Computed values

compound	space group	case	theory	result
Sc6Al2N	Fm-3m	-	PBEsol	bulk modulus 83 GPa
Ta6WMo	I4/mmm	-	r²SCAN+SOC	density of states within about 0.4 eV of the Fermi level 1.060 states/eV per atom
Al5CuNi3Ir	P4mm	(1 1 0) slab, d_slab = 4.1 Å	r²SCAN+rVV10	density of states within about 0.2 eV of the Fermi level 0.540 states/eV per atom
AlGaTeS	P3m1	Sb dopant on a Te site, 1 out of 9	LDA	computed widest gap near the Fermi level 0.425 eV; computed gap between filled and empty levels 0.000 eV